First-principles data

## InGaZnO₄ in the amorphous phase, In atom (bonded to 5 O; 3.50 Å from the defect) at an O vacancy holding two H (charge 0; as two H on metals; the missing O was bonded to 1 In, 1 Ga and 1 Zn; nearest metals Ga at 1.8 Å, Zn at 2.2 Å, In at 2.3 Å, Zn at 2.8 Å and Ga at 3.6 Å)
r²SCAN results
remark: not checked against measurements; a learned potential made the glass; includes a lasting rearrangement of the glass; with the core hole its sign may differ
initial-state In 1s binding-energy shift (relative to its element's mean in the defect-free film): 0.15 eV
initial-state In 1s binding-energy shift (relative to the same atom without the defect): 0.18 eV